DFT results

SrLaSn6 (P4/mmm) was studied in r2SCAN, where its reflectivity (450 nm) equals 71 %, its reflectivity (550 nm) equals 77 %, its reflectivity (633 nm) equals 79 % and its reflectivity (650 nm) equals 79 %.
YPt2CuGa (I-4m2) was studied in r2SCAN, where its reflectivity (450 nm) equals 49 %, its reflectivity (550 nm) equals 49 %, its reflectivity (633 nm) equals 59 % and its reflectivity (650 nm) equals 61 %.
IrCeSi2 (No. 63) was studied in r2SCAN, where its reflectivity (450 nm) equals 42 %, its reflectivity (550 nm) equals 54 %, its reflectivity (633 nm) equals 57 % and its reflectivity (650 nm) equals 57 %.
ZnPtSrGe2 (No. 119) was studied in r2SCAN, where its reflectivity (450 nm) equals 52 %, its reflectivity (550 nm) equals 43 %, its reflectivity (633 nm) equals 39 % and its reflectivity (650 nm) equals 38 %.
Within r2SCAN, GaPd8As2 (No. 71) is found to have a reflectivity (450 nm) of 53 %, a reflectivity (550 nm) of 60 %, a reflectivity (633 nm) of 59 % and a reflectivity (650 nm) of 59 %.
Within r2SCAN, WFeRuZn (F-43m) is found to have a reflectivity (450 nm) of 58 %, a reflectivity (550 nm) of 54 %, a reflectivity (633 nm) of 54 % and a reflectivity (650 nm) of 54 %.
AgPt3Ba2Si4 (No. 115) was studied in r2SCAN, where its reflectivity (450 nm) equals 43 %, its reflectivity (550 nm) equals 56 %, its reflectivity (633 nm) equals 62 % and its reflectivity (650 nm) equals 63 %.
Within r2SCAN, CaPd6As4 (P-6m2) is found to have a reflectivity (450 nm) of 38 %, a reflectivity (550 nm) of 46 %, a reflectivity (633 nm) of 55 % and a reflectivity (650 nm) of 56 %.
Within r2SCAN+rVV10, Bi2GaIn4 (No. 65) is found to have a reflectivity (450 nm) of 73 %, a reflectivity (550 nm) of 76 %, a reflectivity (633 nm) of 78 % and a reflectivity (650 nm) of 79 %.
ZnAu3Sr2Sb4 (No. 115) was studied in r2SCAN+rVV10, where its reflectivity (450 nm) equals 49 %, its reflectivity (550 nm) equals 50 %, its reflectivity (633 nm) equals 48 % and its reflectivity (650 nm) equals 48 %.
SrIrPdGa2 (P4/nmm) was studied in r2SCAN, where its reflectivity (450 nm) equals 53 %, its reflectivity (550 nm) equals 58 %, its reflectivity (633 nm) equals 60 % and its reflectivity (650 nm) equals 61 %.
Within r2SCAN, Ni5V4 (No. 139) is found to have a reflectivity (450 nm) of 63 %, a reflectivity (550 nm) of 65 %, a reflectivity (633 nm) of 63 % and a reflectivity (650 nm) of 63 %.
Within r2SCAN, Zn2AgBa (No. 59) is found to have a reflectivity (450 nm) of 49 %, a reflectivity (550 nm) of 62 %, a reflectivity (633 nm) of 66 % and a reflectivity (650 nm) of 67 %.
Pd4CuAl3 (P4/mmm) was studied in r2SCAN, where its reflectivity (450 nm) equals 42 %, its reflectivity (550 nm) equals 61 %, its reflectivity (633 nm) equals 72 % and its reflectivity (650 nm) equals 73 %.
Ag2SF (Imma) was studied in r2SCAN, where its reflectivity (450 nm) equals 17 %, its reflectivity (550 nm) equals 33 %, its reflectivity (633 nm) equals 45 % and its reflectivity (650 nm) equals 49 %.
Within r2SCAN, Ti3AgS6 (No. 163) is found to have a reflectivity (450 nm) of 26 %, a reflectivity (550 nm) of 35 %, a reflectivity (633 nm) of 32 % and a reflectivity (650 nm) of 34 %.